First-principles data

* the second transition state in the aqueous cleavage of the Sn-O bond of Sn(OH)3-OSn(OH)3 (a cluster model of SnO2) by HF2⁻, 4 further explicit waters, etchant at 1 mol/L, a path on which the metal first binds the new group; at this point: Sn-F forms and H transfer: B3LYP-D4/C-PCM Sn-O distance (bond to the leaving group) 2.097 Å, magnitude of the imaginary frequency 100 cm-1, Sn-F distance (forming bond) 2.895 Å, angle between the forming bond and the bond to the leaving group 71 degrees
* first intermediate in the aqueous cleavage of the Sn-O bond of Sn(OH)3-OZn(OH)(H2O)2 (a cluster model of an oxide of In, Ga, Zn or Sn, such as IGZO or ITO) by oxalic acid, 3 further explicit waters, etchant at 1 mol/L, a path on which the metal first binds the new group; at this point: with the bond whole and a new group other than water on the metal: B3LYP-D4/C-PCM Sn-O distance (bond to the leaving group) 2.058 Å
* first transition state in the aqueous cleavage of the Sn-O bond of Sn(OH)3-OSn(OH)2CH3 (a cluster model of a tin-oxo resist) by HF2⁻, 3 further explicit waters, etchant at 1 mol/L, a path on which the metal first binds the new group; at this point: Sn-F forms: B3LYP-D4/C-PCM Sn-O distance (bond to the leaving group) 2.144 Å, magnitude of the imaginary frequency 86 cm-1, Sn-F distance (forming bond) 3.016 Å, angle between the forming bond and the bond to the leaving group 72 degrees